## tetragonal YRu2Zn2C (space group P4/mmm)
MACE-MPA-0 (machine-learned potential) results
elastic constant C44: 55.95 GPa
Poisson's ratio (Hill average): 0.315

## trigonal AgCuAl4 (space group P3m1), neutral Ag antisite on the Al site (Ag_{Al}) (site 4 of 4), 24-atom host supercell
DFT-r2SCAN results
mean outward shift of the defect site's first shell of neighbours: 0.013 Å
largest shift of a host atom: 0.036 Å

## fergusonite lanthanum orthoniobate (space group C2/c), Ru substitutional on Nb (Ru_{Nb}), substituted fraction x = 1/4
DFT-r2SCAN results
lattice constant a: 7.278 Å
lattice constant b: 11.53 Å
lattice constant c: 5.160 Å
mean distance from the doped site to its 4 nearest neighbours: 1.856 Å
change in volume per atom: -1.205 %

## trigonal ordered Ge0.3125Si0.6875 (space group P3m1), neutral Si-site vacancy (V_{Si}) (site 7 of 11), 64-atom host supercell
DFT-r2SCAN results
remark: doubtful: the cell, or its vacuum, may be too small for this result
calculated widest gap near the Fermi level: 0.345 eV
calculated gap between filled and empty levels: 0.345 eV